Calculated properties

MgCdZnO₃ (Imm2) by MACE-MPA-0 (machine-learned potential) → ΔHf -1.81 eV/atom
HfGeO4 (C2/m) by DFT-PBE (remark: doubtful: it includes the strain energy of another functional's geometry) → ΔHf -2.52 eV/atom